DFT results

Crystal & Space group & System & Method & Lowest optical phonon frequency at Γ (imaginary shown as negative) [cm⁻¹] \\
\hline
TiPdZn$_2$ & F$\bar{4}$3m & - & PET-MAD-S 1.6 (machine-learned potential) & 133.8 \\
YScIn$_2$N$_4$ & I4/mmm & - & r2SCAN meta-GGA & 99.57 \\
NaMgCuF$_6$ & P312 & - & r2SCAN meta-GGA & 134.4 \\
Gd3C & Immm & - & DFT (PBEsol) & 80.99 \\
Cu$_3$SeF$_2$ & Immm & - & r2SCAN meta-GGA & -68.27 \\
ZrIr$_2$ & Cmmm & on the lattice of TiIr2 & DFT (PBEsol) & 118.0 \\
InAlPSb & R3m & on the lattice of InGaPSb & SevenNet-0 (machine-learned potential) & 32.14 \\
Y$_2$ZrAs$_3$ & I4/mmm & - & HISS & 86.59 \\
CaNiSi$_2$ & R3m & - & SevenNet-0 (machine-learned potential) & 134.0 \\
Ti2N2S & I4/mmm & - & DFT (PBEsol) & 81.31 \\
NbPt$_3$ & Pm$\bar{3}$m & +1% biaxial strain in the (001) plane, other dimensions held & CHGNet 0.3.0 (machine-learned potential) & -26.55 \\
Cs$_2$SrMg$_2$S$_4$ & C2/m & -0.8% biaxial strain in the (001) plane & MACE-MPA-0+D3(BJ) (machine-learned potential) & 40.96 \\